{"compound": "MgCdZnO3", "space_group": "Cm", "method": "r2SCAN+D3(BJ)", "remark": "doubtful: it includes the strain energy of another functional's geometry", "ΔE_f [eV per atom]": -1.92}
{"compound": "GeSi9", "space_group": "Cm", "method": "DFT (PBEsol)", "unit-cell edge length a [Å]": 12.81, "b-axis length [Å]": 3.868, "c-axis length [Å]": 9.457, "mass density [g/cm³]": 2.651, "nearest-neighbor distance averaged over all atoms [Å]": 2.358, "angle β between the conventional lattice vectors a and c [deg]": 119.5}
{"compound": "Na2PtH4", "space_group": "I4/mmm", "system": "+3% biaxial strain in the (100) plane, other dimensions held", "method": "DFT (PBEsol)", "calculated lowest direct band-gap energy E_dir [eV]": 2.030}
{"compound": "Cd3SSe2", "space_group": "I-4m2", "method": "DFT (PBEsol)", "atomic volume [Å^3/atom]": 27.0}
{"compound": "TiNiAl2", "space_group": "Fm-3m", "system": "at 4.5 GPa", "method": "RPBE", "mean density of states in a window of roughly ±0.2 eV centred on E_F [states/eV per atom]": 0.981, "Fermi velocity averaged over the Fermi surface [10⁵ m/s]": 2.387, "spin polarisation of the electronic states near the Fermi level [%]": 22.26}
{"compound": "AuCu9Sn2", "space_group": "P3m1", "method": "DFT (PBE)", "mass density [g/cm³]": 9.115, "nearest-neighbor distance averaged over all atoms [Å]": 2.609, "unit-cell edge length a [Å]": 2.932, "c-axis length [Å]": 24.62, "mean distance d_avg of the 12 nearest atoms from the Sn site [Å]": 2.883}
{"compound": "Bi2Te", "space_group": "P4/nmm", "method": "GFN1-xTB (tight binding)", "atomic volume [Å^3/atom]": 26.9}
{"compound": "Mg6S5Se", "space_group": "P3m1", "method": "DFT (PBEsol)", "mass density [g/cm³]": 2.307, "nearest-neighbor distance averaged over all atoms [Å]": 2.454, "unit-cell edge length a [Å]": 4.036, "c-axis length [Å]": 19.65, "mean distance d_avg of the 4 nearest atoms from the Mg site [Å]": 2.467}
{"compound": "GeSnBr2I2", "space_group": "R3m", "system": "-1.2% uniaxial strain along [1-100]", "method": "DFT (PBE)", "directional harmonic mean hole mass ⟨1/m_h*⟩⁻¹ [m₀]": 1.888}
{"compound": "WMoSe2Te2", "space_group": "P21/m", "system": "-0.8% biaxial strain in the (001) plane", "method": "DFT (PBE)", "calculated band gap [eV]": 0.00}
{"compound": "HgZnSSe", "space_group": "R3m", "method": "RPBE", "remark": "without LO-TO splitting", "highest optical phonon frequency at Γ [cm^-1]": 288}
{"compound": "VWS3Se", "space_group": "P3m1", "method": "PBE+D3(BJ)", "ΔE_f [eV per atom]": -0.87}
{"compound": "CdMn3Te4", "space_group": "P-3m1", "system": "at 4.5 GPa", "method": "optB86b-vdW", "net spin moment [Bohr magnetons per atom]": 0.58}
{"compound": "PtPd2GaAl2", "space_group": "Cmmm", "method": "r2SCAN meta-GGA", "Fermi-level density of states [states/eV per atom]": 0.294}
{"compound": "SnSiO4", "space_group": "C2/m", "system": "+2% biaxial strain in the (100) plane, other dimensions held", "method": "DFT (PBEsol)", "nearest-neighbor distance averaged over all atoms [Å]": 1.701, "shortest Sn–X distance (X in the first shell) [Å]": 1.919, "maximum distance from Sn to its first-shell neighbors [Å]": 1.946}
{"compound": "SnSi5C4Ge2", "space_group": "Pmm2", "method": "AM05", "mean density of states in a window of roughly ±0.4 eV centred on E_F [states/eV per atom]": 0.156}